Crystal & Space group & System & Theory & Remark & Result & measured \\
\hline
PbTa$_2$O$_6$ (lead metatantalate) & Pnma, no. 62 & - & an optimally tuned hybrid with spin-orbit coupling & - & calculated electronic band gap 4.22 eV & - \\
Sm$_2$Mn$_2$O$_7$ & Fd$\bar{3}$m, no. 227 & (211)-oriented surface & r2SCAN & with the H2O split & energy of adsorption of H$_2$O at a metal or metalloid ion site -3.78 eV; adsorption energy difference (H$_2$O minus NH$_3$) at a metal or metalloid cation site -2.18 eV & - \\
Zr48CoSi15 & P1 & - & r2SCAN & - & volumetric mass density 6.11 g/cm^3; energy relative to competing phases 34 meV/atom; E$_{coh}$ 5.99 eV atom⁻¹; DOS at E$_F$ 0.97 per eV per atom & - \\
LaSiO & P4/nmm, no. 129 & (201)-oriented surface & r2SCAN & perhaps lowered by a distortion & surface energy γ 0.17 J m⁻² & - \\
CuZnAuSnS$_4$ & I$\bar{4}$, no. 82 & (101)-oriented surface & r2SCAN+rVV10 & - & surface energy γ 0.48 J m⁻² & - \\
SiTe (silicon monotelluride) & R3m, no. 160 & - & r2SCAN & - & bulk modulus B$_0$ 38 GPa & - \\
ordered Ga$_2$Sn$_{0.125}$Ge$_{0.875}$S & I$\bar{4}$, no. 82 & - & r2SCANh & - & atomic volume 22.3 Å3/atom & - \\
ZnFeCrO$_4$ & Imma, no. 74 & - & r2SCAN+rVV10 & the magnetic order is undecided & largest local moment 3.91 μB; J$_s$ 0.32 T; energy advantage of parallel spin alignment over the best alternative arrangement -65 meV per magnetic atom & - \\
Pd$_5$Al$_6$ & P$\bar{3}$m1, no. 164 & - & r2SCAN & - & magnetic moment 0.00 μB per atom & - \\
PbTiO$_4$ & I4$_1$md, no. 109 & - & G0W0 with spin-orbit coupling & - & calculated electronic band gap 2.42 eV & - \\
SrCu9Zn2 & I41/amd & - & r2SCAN & - & atomic volume 14.0 Å3/atom & - \\
BiScO$_3$ (bismuth scandate) & C2/c, no. 15 & - & r2SCAN & - & modulus of elasticity in shear 62 GPa; elastic modulus 153 GPa & - \\
Ba$_2$Ti$_{11}$O$_{24}$ & P$\bar{1}$, no. 2 & (011)-oriented surface & r2SCAN & - & ionization energy 6.56 eV & - \\
CaEr$_2$Te$_4$ & P2/m, no. 10 & - & HSE06 & 4f levels left out & calculated smallest valence-to-conduction band separation at the same k-point 1.20 eV; calculated E$_g$^SOC 0.89 eV & - \\
Sc$_2$BiTe & Pbcm, no. 57 & (100)-oriented surface & PBEsol & - & surface energy γ 0.84 J m⁻² & - \\
HfCu$_2$Zn & Fm$\bar{3}$m, no. 225 & - & r2SCAN & - & atomic volume 14.3 Å3/atom & - \\
Hf$_2$MnSi$_2$ & P4/mbm, no. 127 & (111)-oriented surface & r2SCAN & - & vacuum work function 4.24 eV & - \\
La$_{16}$YNi$_7$Ir$_8$O$_{48}$ & P$\bar{1}$, no. 2 & - & r2SCAN+U & - & volumetric mass density 8.26 g/cm^3; energy relative to competing phases 12 meV/atom; DOS at E$_F$ 0.15 per eV per atom & - \\
Mn$_3$Al$_2$Ge & Cmmm, no. 65 & - & r2SCAN & - & largest local moment 3.25 μB; J$_s$ 0.00 T; Fermi-level spin polarization magnitude 0.00 %; energy advantage of parallel spin alignment over the best alternative arrangement -74 meV per magnetic atom & - \\
ε-hafnium dihydride & - & - & r2SCAN & - & E$_{form}$ -0.53 eV atom⁻¹ & formation enthalpy -132.7 kJ/mol \\
NbSiSb & P4/nmm, no. 129 & (001)-oriented surface & r2SCAN & - & O adsorption energy (r2SCAN) 0.966 eV & - \\
Ir$_3$Si$_5$ & P2$_1$/c, no. 14 & magnesium interstitial defect (Mg$_{\mathrm{i}}$) & the study of a defect (r2SCAN, against HSE06's band edges) & - & defect formation energy for a midgap Fermi level, minimized over the allowed atomic chemical potentials 1.61 eV; ΔE$_f$ of the interstitial (E$_F$ at mid-gap, μ of the pure element) 1.11 eV & - \\
PbTi$_2$O$_6$ & C2/m, no. 12 & (10$\bar{1}$)-oriented surface & band alignment (HSE06, as a correction to r2SCAN+rVV10) & about 0.3 eV less on a face of like energy & lowest energy barrier for charge injection from rutile-phase TiO$_2$ with the HSE06 hybrid functional -0.98 eV; HSE06 conduction band minimum of the most stable surface referenced to the rutile TiO$_2$ CBM -0.98 eV & - \\
PdGe64 & R-3m & interstitial P & r2SCAN & - & partial atomic volume of a single added P atom 22.6 Å3; change in total magnetic moment of the cell on adding one P atom 0.00 μB & - \\